Simulation summary

Q: What does DD-RSH-CAM give for a Zr_Al center in sapphire (alumina)?
A: The closest zirconium–oxygen distance, charge state +1 is 1.97 Å, the zirconium displacement from the lattice site in the +1 charge state is 0.14 Å, the closest zirconium–oxygen distance, charge state 0 is 1.99 Å, the zirconium displacement from the lattice site in the 0 charge state is 0.15 Å, the closest zirconium–oxygen distance, charge state -1 is 2.11 Å and the zirconium displacement from the lattice site in the -1 charge state is 0.15 Å.

Q: What does DD-RSH-CAM give for a Zr_Si center in α-quartz silica in P3_221, trigonal?
A: The closest zirconium–oxygen distance, charge state -2 is 1.91 Å and the zirconium displacement from the lattice site in the -2 charge state is 0.57 Å.